Calculated properties

compound; space group; case; functional; remark; formation energy [eV atom⁻¹]; measured
In3Ga2Te3Se2; C2/m; -; PBE; -; -0.31; -
TaSnS4; P2/m; atomically thin sheet, 1L nanosheet; PBE+D3(BJ); -; -0.69; -
Au2BrCl; I4_1md; -; PBEsol; -; -0.16; -
HfSn2SSe5; Cm; atomically thin sheet, 1L nanosheet; r2SCAN+D3(BJ); -; -0.74; -
PdAg2ZnAl4; Amm2; -; PBE; doubtful: it includes the strain energy of another functional's geometry; -0.18; -
Pt3Si2; Cmcm; -; r2SCAN; doubtful: it includes the strain energy of another functional's geometry; -0.66; -
Ga2SeS; P-3m1; atomically thin sheet, 1L nanosheet; PBE; doubtful: it includes the strain energy of another functional's geometry; -0.61; -
In2AlGaSb4; I-42m; -; LDA; -; -0.11; -
GaAl2P2As; P3m1; -; PBE; doubtful: it includes the strain energy of another functional's geometry; -0.51; -
cuprostibite (Cu2Sb); -; -; PBEsol; -; -0.01; formation enthalpy = -2.74 kcal/mol (298 K)
Cd4ZnS2Se3; Imm2; -; optB88-vdW; doubtful: it includes the strain energy of another functional's geometry; -0.68; -
ZnI2O6; P3; -; SevenNet-l3i5+D3(BJ) (machine-learned potential); -; -0.73; -